First-principles data

formula  symmetry  method  formation energy [eV/atom]
Sb<sub>4</sub>AsPTeS<sub>3</sub>  No. 8  r2SCAN+D3(BJ)  -0.18